Calculated properties

With PBEsol, we obtain for the YHg (110) surface [Pm-3m] (d_slab = 13.0 Å) a surface formation energy of 1.02 J/m².